Computed values

- FeNiB2 (space group Pmc21), without spin polarization: r²SCAN density 7.34 g/cm³, cohesive energy 5.63 eV/atom, states at Fermi level 0.06 per eV per atom